- the aqueous half-reaction [RuF2(OH)2(H2O)2] + H⁺ + e⁻ ⇌ [RuF2(OH)(H2O)3]: r2SCAN-D4/SMD//B3LYP-D4 with 12 explicit outer waters (remark: the method's mean absolute error on like measurements is 0.30 V) standard reduction potential vs SHE 0.36 V
- amorphous SiO$_{2}$ surface with an OH density of 4.1 nm⁻², reaction [C2F3O2]* + Ru(tmm)(CO)3 → [C2F3O2]Ru(tmm)(CO)2* + CO (Ru(tmm)(CO)3 = tricarbonyl(trimethylenemethane)ruthenium) at a full inhibitor layer of CF3COOH (bound by CF3COOH + OH* → C2O2F3* + H2O; 3.4 per nm²), in-plane cell area 1.45 nm², pressure of the gas 10 Pa: transition-state theory on optB88-vdW//r2SCAN+rVV10 (remark: not checked against measurements; an unconfirmed saddle; one patch of a glass that a learned potential made; the slab has a lower form; with estimated vibrations) Arrhenius activation energy of the reaction from the adsorbed state (250 °C) 1.77 eV, log10 of the rate constant of the reaction from the adsorbed state in s⁻¹ (250 °C) -5.1, log10 of the reverse rate constant in s⁻¹ (250 °C) 7.4, log10 of the reaction probability per collision (250 °C) -16.3
- gas-phase dissociative electron attachment e⁻ + Et2S → CH3CH2SCH2CH2⁻ (as loosely held pieces) + H, parent molecule: diethyl sulfide: ωB97M-V//ωB97X-D3(BJ) (remark: not checked against measurements) thermochemical threshold energy at 0 K 2.51 eV
- gaseous TeI3, name: tellurium triiodide: PBE0-D3(BJ)//ωB97X-D3(BJ) (remark: not checked against measurements) vertical ionization energy 7.92 eV, adiabatic ionization energy 7.34 eV, adiabatic electron affinity 3.65 eV
- monoclinic (P21/c) Hf0.5Zr0.5O2 with Zn on 6.25% of the cation sites and compensating vacancies on 3.12% of the O sites, stress-free, one quasi-random Hf15Zr15Zn2O62 cell: DFT-PBEsol (remark: not checked against measurements) shortest edge of the pseudocubic cell 5.121 Å, middle edge of the pseudocubic cell 5.175 Å, longest edge of the pseudocubic cell 5.284 Å
- SiCl$_{2}$F$_{2}$_ad → SiCl$_{2}$F_ad + F_ad on δ-Ni$_{2}$Si (100) (Ni-terminated, axes b < a < c): harmonic transition-state theory on optB88-vdW//rev-vdW-DF2 (remark: the same calculation in rev-vdW-DF2 missed its lab check on barriers; the path may rise further; only an estimate, as no saddle converged; further bonds break past the saddle) log10 of the forward rate constant in s⁻¹ (200 °C) 10.5, log10 of the forward rate constant in s⁻¹ (300 °C) 10.8, log10 of the forward rate constant in s⁻¹ (400 °C) 11.0, log10 of the backward rate constant in s⁻¹ (300 °C, per site at unit coverages) 8.0, log10 of the reaction probability per collision from the gas (300 °C) -0.1
- (0001) surface of β-Si$_{3}$N$_{4}$ bearing 6.0 NH$_{2}$ and 6.0 NH per square nanometer, gain peak (mostly the N-H stretch of hydrogen-bonded NH bonded to two Si) in the infrared difference spectrum (after less before, reacting groups only, field normal to the surface, 20 cm-1 line width) of the step Mo(CO)6 → Mo(CO)5* + CO, slab model with a cell area of 1.5 nm²: r2SCAN+rVV10 (remark: not checked against measurements; the product may have lower forms) infrared intensity gained (per cell, as that of one line of the same height) 19 km/mol
- titanium disilicide [Cmcm], F hopping between interstitial positions, highest saddle point for diffusion in the (010) plane, F coordinated by 2 Si and 1 Ti: DFT-r2SCAN Bader charge of F -1.00 e, Bader volume of F 8.9 Å³
- gaseous SiF3Cl, name: chlorotrifluorosilane: B2GP-PLYP-D3(BJ)//ωB97X-D3(BJ) (remark: not checked against measurements) anion vertical detachment energy 2.65 eV
- the reactant complex of the gas-phase abstraction Si(CH3)3(N(CH3)2) + OH → Si(CH3)3(N(CH2)(CH3)) + H2O, doublet: r2SCAN-D4//ωB97X-D3(BJ) (remark: not checked against measurements) enthalpy at 298 K relative to the separated reactants -57.5 kJ/mol
- the gas-phase dissociative electron attachment e⁻ + TaO2Cl → TaO2 + Cl⁻: CCSD(T)//ωB97X-D3(BJ) (remark: not checked against measurements) thermochemical threshold energy at 0 K 1.02 eV
- reaction Al(N(CH3)2)* + H* → Al* + HN(CH3)2* on Al-terminated Al3Ta(110): harmonic transition-state theory on RPBE//rev-vdW-DF2 log10 of the backward rate constant in s⁻¹ (300 °C, per site at unit coverages) 1.5
- aqueous cleavage of the Si-H bond of Si(OSiH3)3-H (a cluster model of silicon's native oxide) by water (helped by H3PO4), 3 additional explicit water molecules, 1 M etchant, associative mechanism: PBE0-D3(BJ)/SMD//B3LYP-D4 (remark: this method missed its lab check; in ωB97M-V/SMD it lies below a neighboring minimum, so is no barrier from that side) Gibbs energy of the first transition state relative to the separated reactants (Si-O forms, 25 °C) 73.8 kJ/mol
- 4H-SiC [P63mc], interstitial Ni, 4H polytype, neutral, 1e20 defects/cm³, 300 K, relaxation-time approximation: r2SCAN + T-matrix and Boltzmann transport (remark: this method missed its lab check) phonon frequency (below which 50% of the heat is carried) 2.6 THz, phonon mean free path (below which 50% of the heat is carried) 910 nm
- amorphous silicon oxyfluoride (SiOF) whose F atomic fraction is 7% (represented by Si$_{36}$F$_{8}$O$_{68}$), reaction Si-O + HCl → Si-Cl + H-O of one molecule with one Si-O bond, single typical site: bond length 1.62 Å, Si under attack with 4 O neighbors, departing O with 2 Si neighbors and a bond angle of 142°: r2SCAN on r2SCAN+rVV10 geometries (remark: barely checked against measurements; the glass is a bond-switching model; probably about 0.2 eV too low, to judge by coupled cluster on molecules; the highest of 2 saddles) transition-state energy (relative to the free gas and the empty glass) 1.86 eV, activation barrier (from the molecule's lowest state beside the bond) 2.08 eV
- gaseous CoI3⁻, quartet, anion of: cobalt triiodide: ωB97X-D3(BJ) zero-point energy 0.051 eV
- O$_{2}$_i molecule in a-In-Ga-Zn-O at an In:Ga:Zn atomic ratio of 1:1:2, averaged over sites bordering voids: DFT-r2SCAN (remark: a learned potential made the glass; not checked against measurements, and a related check on crystals missed) effective correlation energy U 0.00 eV
- gaseous GaFCl2, name: dichlorofluorogallium: ωB97M-V without VV10//ωB97X-D3(BJ) dipole moment 0.92 D
- atomic chlorine on hydrogen-terminated germanium (111) with one hydrogen per top-layer germanium atom, coverage of 0.80 × 10¹⁴ cm⁻²: ωB97M-V//r2SCAN+rVV10 (remark: not checked against measurements; at best metastable, as a reacted form is lower in r2SCAN+rVV10; a bond of the surface opens) adsorption energy (negative if bound) -1.23 eV, adsorption energy (against half a free Cl2 molecule) 0.02 eV
- amorphous multicomponent oxide with In, Ga and Zn cations in a mole ratio of 1:4:1, In atom (bonded to 5 O; 3.93 Å from the defect) at interstitial H (charge -1; as a hydroxyl; nearest metals Ga at 2.4 Å, Ga at 2.5 Å, In at 2.6 Å, Ga at 2.7 Å and In at 2.9 Å): LAK on r2SCAN geometries (remark: such values missed their lab check, which had only other elements; a learned potential made the glass; metals trap two of the electrons, and in HSE06 such forms are almost never as stable as charge +1; includes a lasting rearrangement of the glass) quadrupole coupling C_Q of ¹¹⁵In 214 MHz
- free pair of neutral aluminum and argon atoms, lowest state identified, atoms colliding head-on, vs. initial relative kinetic energy: scalar-relativistic MP2 (remark: not checked against measurements) distance of closest approach (at 1 eV) 2.243 Å, distance of closest approach (at 3 eV) 1.876 Å, distance of closest approach (at 10 eV) 1.527 Å, distance of closest approach (at 30 eV) 1.243 Å, distance of closest approach (at 100 eV) 0.919 Å, distance of closest approach (at 300 eV) 0.635 Å
- adsorbate-free Ru(0001), reaction WCl5 → WCl4* + Cl* (dissociative adsorption), 1.01 nm² simulation cell: rev-vdW-DF2//r2SCAN+rVV10 (remark: not checked against measurements) adsorption energy before reaction (negative if bound) -4.73 eV, reaction energy (from the separated reactants to the product, at the best site found) -5.34 eV
- 180° DW on (100) in o-Hf$_{0.5}$Zr$_{0.5}$O$_{2}$ (Pca21), with the tetragonal pattern reversed and the polar layers in register, cations ordered in planes that alternate along c: r2SCAN+rVV10 (remark: not checked against measurements) calculated band gap (of a single domain, on the supercell's k-mesh) 4.51 eV, calculated band gap (with the walls, on the supercell's k-mesh) 4.53 eV, valence band edge relative to a single domain's -0.03 eV, conduction band edge relative to a single domain's -0.01 eV
- reaction Ta((CH3)3CN)N* → TaN* + (CH3)3CN* on N-terminated ε-TaN(10-11): r2SCAN+rVV10//rev-vdW-DF2 (remark: this method puts whole depositions too far uphill) reaction energy (each species adsorbed separately) -0.18 eV